DFT results

crystal & space group & system & method & remark & result \\
\hline
FeNi2Au & R-3m & -0.75% biaxial strain in the (0001) plane & PBEsol+DMFT & - & largest lasting moment of a d shell in the paramagnet 2.523 μB; largest instantaneous moment of a d shell 2.755 μB \\
cubic Nb$_6$MnMg & Pm$\bar{3}$, #200 & - & DFT-PBEsol & doubtful & density of states within about 0.2 eV of the Fermi level 0.740 states/eV per atom \\
IrSi & P63/mmc & - & DFT-r2SCAN & - & elastic constant C13 150.8 GPa; elastic constant C33 535.7 GPa; elastic constant C44 134.8 GPa; Poisson's ratio (Hill average) 0.334; longitudinal speed of sound in a polycrystal 5.349 km/s; transverse speed of sound in a polycrystal 2.669 km/s \\
orthorhombic Ru$_5$NiAl$_6$ & Cmmm, #65 & - & OFR2 & - & density of states within about 0.4 eV of the Fermi level 0.609 states/eV per atom \\
monoclinic Ag$_3$Ga$_2$ & C2/m, #12 & - & HSE12s & - & theoretical band gap 0.00 eV \\
Cu6Si2O7 & P2/c & - & DFT-HSE06 & - & theoretical smallest direct gap 1.883 eV \\
TaMnPt2 & I4/mmm & - & PET-OMat-S (machine-learned potential) & - & shear modulus (Hill average) 107.7 GPa; Young's modulus (Hill average) 273.9 GPa; elastic constant C11 269.4 GPa; elastic constant C12 148.0 GPa; elastic constant C13 152.4 GPa; elastic constant C33 372.1 GPa \\
rhombohedral Co$_3$Ge$_2$S$_2$ & R$\bar{3}$m, #166 & +2.25% shear strain between [0001] and [1-100] & DFT-PBEsol & - & mean distance to the nearest neighbour 2.239 Å; shortest distance from Co to its first shell of neighbours 2.121 Å; longest distance from Co to its first shell of neighbours 2.134 Å \\